First-principles data

Task: estimate the LDA result for CsNaMgSe2 in I-4m2 (remark: without LO-TO splitting).
Answer: highest zone-center phonon frequency 283 cm⁻¹